| compound | space group | system | functional | remark | result |
|---|---|---|---|---|---|
| ZrSnS3Se | No. 44 | Pb substitutional on Sn, 1 in 4 | B1WC | doubtful | theoretical largest E_g near the Fermi energy 0.239 eV; theoretical HOMO-LUMO gap 0.239 eV |
| (10-10)-oriented Zn3S2Se surface | No. 157 | 5.8 Å film | LDA | doubtful: it includes the strain energy of another functional's geometry | E_surf 0.56 J/m2 |
| NaAlSi | P4/nmm | neutral Al-on-Na antisite, 24-atom cell | r2SCAN | - | N(E) within ~0.4 eV of E_F 0.175 states/eV per atom |
| Mg2LaInSi | I4mm | - | PET-OMAD-S (machine-learned potential) | - | bulk modulus B_0 56 GPa |
| barium bismuth oxyborate | No. 12 | - | PBEsol | - | average volume per atom 15.1 A^3/atom |
| TiNbMo2N4 | P-6m2 | (11-20) surface, 5.7 Å film | BEEF-vdW | - | work function 3.87 eV |
| ordered In0.5Al1.5BP3 | No. 156 | Si substitutional on Al (site 1 of 3), 1 in 9 | SCAN | doubtful | total spin magnetic moment of the cell 0.250 μ_B; maximum local spin moment 0.019 μ_B |
| Ca3MgHg4As4 | No. 1 | - | PBEsol | - | density 7.055 g/cc; mean nearest-neighbour distance 2.756 Å; lattice parameter a 5.466 Å; cell parameter along the b axis 8.056 Å; unit-cell parameter c 8.060 Å; average distance between Ca and its 9 nearest neighbours 3.156 Å |
| La2PdGe2 | No. 12 | Pt substitutional on Pd, 1 in 6 | HSE06 | - | N(E) within ~0.4 eV of E_F 0.413 states/eV per atom |
| Au4Sn | No. 87 | - | SOGGA | - | N(E) within ~0.4 eV of E_F 0.296 states/eV per atom |
| (100)-oriented FePtNi2 surface | No. 139 | 3.6 Å film | PBEsol | - | N(E) within ~0.2 eV of E_F 1.122 states/eV per atom; spin polarization around the Fermi energy -57.23 %; maximum local spin moment 3.119 μ_B |
| Hf8Ga2C3N3 | No. 164 | neutral Hf vacancy (next to 3 N), 48-atom cell, from the pure elements | SevenNet-l3i5 (machine-learned potential) | - | defect formation energy 2.36 eV |
| IrRh2In4 | - | (10-11)-cut slab, about 8 Å thick (on the ordered crystal's own axes), with Ga for the outermost In | PBEsol | - | N(E) within ~0.2 eV of E_F 0.516 states/eV per atom |
| CsRbHgSn | Amm2 | neutral Hg vacancy, 32-atom cell | r2SCAN | doubtful | total spin magnetic moment of the cell 0.500 μ_B; maximum local spin moment 0.063 μ_B |
| (100)-oriented BaRuIrGe2 surface | No. 119 | 4.3 Å film | r2SCAN | - | work function 4.04 eV |
| (110)-oriented Ti4Ga5Sn surface | No. 83 | 17.9 Å film | PBEsol | - | N(E) within ~0.2 eV of E_F 0.710 states/eV per atom |